formula, case, method, remark, result
bare Mo(110), "reaction MoOCl4 → MoCl4* + O* at a full inhibitor layer of butanethiol (bound by BuSH → C4H9S* + ½ H2; 5.9 per nm²), 1.54 nm² cell, gas at 10 Pa", transition-state theory on r2SCAN+rVV10, "not checked against measurements; each molecule is taken to wait as the bound ion; from a constrained structure, not a true saddle; the inhibitors move aside, over an unknown barrier; the top may be a constrained point on the way into the layer; with estimated vibrations", log10 of the rate constant of the reverse reaction in s⁻¹ at 400 °C 3.6
a-Al2O3 with a surface OH coverage of 7.2 per nm², "reaction O-H* + SiHCl3 → O-SiHCl2* + HCl, A = 1.11 nm², P = 10 Pa", transition-state theory on rev-vdW-DF2//r2SCAN+rVV10, this method missed its lab check on sticking probabilities; one patch of a glass that a learned potential made; other bonds change too; the slab has a lower form, log10 of the rate constant of the reverse reaction in s⁻¹ at 250 °C 5.5; log10 of the reactive sticking probability at 250 °C -0.1
bare Ru(0001) surface, "reaction RuO4 → RuO3* + O* at a full inhibitor layer of bis(dimethylamino)dimethylsilane (bound by SiMe2(NMe2)2 → SiC6H17N2* + ½ H2; 1.9 per nm²), A = 1.57 nm², P = 10 Pa", transition-state theory on optB88-vdW//r2SCAN+rVV10, "not checked against measurements; from a constrained structure, not a true saddle; other bonds change too; the inhibitors move aside, over an unknown barrier; with estimated vibrations", log10 of the rate constant of the reverse reaction in s⁻¹ at 250 °C -0.9
a-HfO2 with a surface OH coverage of 6.7 per nm², "reaction Hf(NEtMe)4 → HfC12H32N4(H)* (in which the surface's O-H bond parts, with what it took from the surface in brackets; Hf(NEtMe)4 = tetrakis(ethylmethylamido)hafnium) at a full inhibitor layer of bis(dimethylamino)dimethylsilane (bound by SiMe2(NMe2)2 + H* → SiC4H12N* + C2H7N; 1.7 per nm²), A = 1.19 nm², P = 10 Pa", transition-state theory on optB88-vdW//r2SCAN+rVV10, "not checked against measurements; a product has no bond to the surface, and might desorb; one patch of a glass that a learned potential made; with estimated vibrations", log10 of the rate constant of the reverse reaction in s⁻¹ at 250 °C 11.9
"amorphous Si3N4 with 4.3 NH2 and 4.3 NH per nm², carrying the product of N-H* + Ru(EtCp)(dmpd) → N-Ru(EtCp)* + Hdmpd", "reaction Ru(EtCp)* + H2 → RuH(EtCp)* + H* (with that H on an atom that held the fragment), A = 1.16 nm², P = 10 Pa", transition-state theory on rev-vdW-DF2//r2SCAN+rVV10, "not checked against measurements; a higher saddle may lie on the way; an unconfirmed saddle; from a constrained structure, not a true saddle; its edge-sharing tetrahedra may be unusually reactive; one patch of a glass that a learned potential made; the precursor's own reaction is doubtful; the reference surface relaxed to a lower form; the slab has a lower form", log10 of the rate constant of the reverse reaction in s⁻¹ at 250 °C 5.4
bare TiSi2(001) in the C54 phase, "reaction MoO2Cl2 → MoO2Cl* + Cl* at a full inhibitor layer of butanethiol (bound by BuSH → C4H9S* + H*; 5.1 per nm²), less one molecule per cell,, A = 1.57 nm², P = 10 Pa", transition-state theory on r2SCAN+rVV10, "not checked against measurements; from a constrained structure, not a true saddle; other bonds change too; the slab has a lower form; with estimated vibrations", log10 of the rate constant of the reverse reaction in s⁻¹ at 400 °C 12.1
bare (100) face of TiN, "reaction Ru(dmbd)(CO)3 → Ru(dmbd)(CO)2* + CO* (Ru(dmbd)(CO)3 = tricarbonyl(2,3-dimethylbutadiene)ruthenium) at a full inhibitor layer of ethanol (bound by EtOH → C2H5O* + ½ H2; 6.7 per nm²), less one molecule per cell,, A = 1.78 nm², P = 10 Pa", transition-state theory on rev-vdW-DF2//r2SCAN+rVV10, not checked against measurements; with estimated vibrations, log10 of the rate constant of the reverse reaction in s⁻¹ at 250 °C 2.6
bare W(110) surface, "reaction Ru(EtCp)2 → C14H17Ru* + H* (by C-H scission; Ru(EtCp)2 = bis(ethylcyclopentadienyl)ruthenium) at a full inhibitor layer of (dimethylamino)trimethylsilane (bound by SiMe3(NMe2) → SiC5H14N* + ½ H2; 2.0 per nm²), less one molecule per cell,, A = 1.48 nm², P = 10 Pa", transition-state theory on r2SCAN+rVV10, not checked against measurements; other bonds change too; with estimated vibrations, log10 of the rate constant of the reverse reaction in s⁻¹ at 250 °C 3.5; log10 of the reactive sticking probability at 250 °C 0.0
bare Cu(111) surface, "reaction Hf(NEtMe)4 → C12H31HfN4* + H* (by C-H scission; Hf(NEtMe)4 = tetrakis(ethylmethylamido)hafnium) at a full inhibitor layer of acetic acid (bound by AcOH → C2H3O2* + ½ H2; 6.7 per nm²), less one molecule per cell,, A = 1.48 nm², P = 10 Pa", transition-state theory on r2SCAN+rVV10, "not checked against measurements; a product has no bond to the surface, and might desorb; an unconfirmed saddle; the inhibitors move aside, over an unknown barrier; with estimated vibrations", log10 of the rate constant of the reverse reaction in s⁻¹ at 250 °C 7.0
bare Co(0001) surface, "reaction [C2H5O]* + MoO2Cl2 → Cl* + [C2H5O]MoO2Cl at a full inhibitor layer of ethanol (bound by EtOH → C2H5O* + ½ H2; 5.4 per nm²), A = 1.47 nm², P = 10 Pa", transition-state theory on r2SCAN+rVV10, "not checked against measurements; from a constrained structure, not a true saddle; the top may be a constrained point on the way into the layer; with estimated vibrations", log10 of the rate constant of the reverse reaction in s⁻¹ at 400 °C 0.8; log10 of the reactive sticking probability at 400 °C -1.9
"amorphous MoO3, OH coverage 4.1 nm⁻² (native MoOx model)", "reaction O-H* + Ru(chd)(CO)3 → O-Ru(CO)3(chd·H)* (Ru(chd)(CO)3 = tricarbonyl(1,3-cyclohexadiene)ruthenium), A = 1.46 nm², P = 10 Pa", transition-state theory on r2SCAN+rVV10, this method missed its lab check on sticking probabilities; one patch of a glass that a learned potential made; with estimated vibrations, log10 of the rate constant of the reverse reaction in s⁻¹ at 250 °C 2.9
amorphous SiO2 with 4.1 OH per nm², "reaction O-H* + Hf(MeCp)2Me2 → O-Hf(MeCp)2Me* + CH4 (Hf(MeCp)2Me2 = dimethylbis(methylcyclopentadienyl)hafnium) at a full inhibitor layer of (dimethylamino)trimethylsilane (bound by SiMe3(NMe2) + H* → SiC3H9* + C2H7N; 2.8 per nm²), 1.45 nm² cell, gas at 10 Pa", transition-state theory on HSE06-D3(BJ)//r2SCAN+rVV10, "not checked against measurements; a spectator ligand has slipped on or left its metal; from a constrained structure, not a true saddle; one patch of a glass that a learned potential made; the slab has a lower form; with estimated vibrations", log10 of the rate constant of the reverse reaction in s⁻¹ at 250 °C 3.1
"amorphous WO3 with 4.1 OH per nm² (a model of tungsten's native oxide), carrying the product of O-H* + MoO2Cl2 → O-MoO2Cl* + HCl", "reaction MoO2Cl* + H2 → MoHO2* + HCl, A = 1.46 nm², P = 10 Pa", transition-state theory on ωB97M-V//r2SCAN+rVV10, not checked against measurements; a lower path may exist; one patch of a glass that a learned potential made; the precursor's own reaction is doubtful, log10 of the rate constant of the reverse reaction in s⁻¹ at 250 °C 6.7
"AlN(0001), with NH2 on three in four of the top Al atoms and NH3 on the rest", "reaction N-H* + HfI4 → N-HfI3* + HI, 1.00 nm² cell, gas at 10 Pa", transition-state theory on HSE06-D3(BJ)//r2SCAN+rVV10, r2SCAN+rVV10 missed its lab check on sticking probabilities; the adsorbed by-product has given its proton to another atom; the polar slab has an unscreened field, log10 of the rate constant of the reverse reaction in s⁻¹ at 250 °C 9.9